Calculated properties

LaAu4Zn (space group F-43m), on the lattice of LaPt4Zn; HSE; calculated band gap: 0.00 eV
CuYO2 (space group C2/m); optPBE-vdW; volume: 15.7 Å³ per atom
ordered In<sub>0.2</sub>Al<sub>0.8</sub>N (space group I-4m2); GGA-PBEsol; formation energy: -1.12 eV per atom
ordered HfTe<sub>0.5</sub>Se<sub>1.5</sub> (space group Cm); rVV10; volume: 27.4 Å³ per atom
SrAl<sub>2</sub>Te<sub>2</sub>Se<sub>2</sub> (space group Pnc2); r²SCAN; static dielectric constant: 10.5
SrIr2B2N (space group I4/mmm), at 5 GPa; rev-vdW-DF2; density of states within about 0.2 eV of the Fermi level: 0.298 states/eV per atom
TaTiGe<sub>2</sub>Si<sub>2</sub> (space group C2/m); GGA-PBEsol; lowest optical phonon at the zone centre (negative if imaginary): 133.9 cm⁻¹; electron-phonon coupling constant λ: 0.407; electrons' mean free path at 300 K: 6.871 nm
Ti<sub>2</sub>AuAg<sub>3</sub> (space group P4mm); PET-OMat-S (machine-learned potential) (remark: without LO-TO splitting); highest zone-center phonon frequency: 228 cm⁻¹
Cu<sub>2</sub>ZnGeTe<sub>3</sub>S (space group Cm), +3.6% uniaxial strain along [010], other dimensions held; GGA-PBEsol; energy relative to the unstrained cell: 9.838 meV/atom; uniaxial stress, positive in tension: 3.518 GPa
Zn<sub>4</sub>SSe<sub>2</sub>Te (space group I-42m); WC; calculated smallest direct gap: 1.194 eV
ZrTi2Se6 (space group P-3m1); rVV10; density of states within about 0.2 eV of the Fermi level: 0.279 states/eV per atom; shear modulus (Hill average): 23.14 GPa; Young's modulus (Hill average): 57.66 GPa; elastic constant C11: 104.4 GPa; elastic constant C12: 24.68 GPa; elastic constant C13: 15.58 GPa
Cu<sub>2</sub>ZnIn<sub>2</sub>Se<sub>2</sub>S<sub>3</sub> (space group Cm); SevenNet-0 (machine-learned potential); bulk modulus: 54 GPa
CdZnSeTe (space group Pmm2); TASK; calculated band gap: 1.84 eV
gamma′-Ni3Al (space group Pm-3m), +2% uniaxial strain along [001]; r²SCAN; volume: 11.0 Å³ per atom
ordered W<sub>0.375</sub>Mo<sub>0.625</sub> (space group P4mm), on the lattice of Ta3Mo5; r²SCAN; resistivity at 300 K: 7.9 μΩ cm
LiSnN (space group P63mc); r²SCAN; formation energy: -0.30 eV per atom